{"formula": "ordered Zr₀.₅Hf₀.₅O₂", "sg": "I4̄m2", "xc": "MACE-MPA-0 (machine-learned potential)", "bulk modulus [GPa]": 160}
{"formula": "BiPSeTe₂", "sg": "R3m", "xc": "PBE+D3(BJ)", "bulk modulus [GPa]": 43}
{"formula": "Rb3TaNb2O9", "sg": "Cm", "xc": "r2SCAN", "formation energy [eV per atom]": -2.71}
{"formula": "CuPt", "sg": "P4/mmm", "xc": "PBE", "density [g/cm³]": 15.46, "mean distance to the nearest neighbour [Å]": 2.671, "lattice constant a [Å]": 2.761, "lattice constant c [Å]": 3.644, "shortest distance from Pt to another atom [Å]": 2.671, "observed": "CuPt (hongshiite, R-3m): density = 15.75 g/cm³"}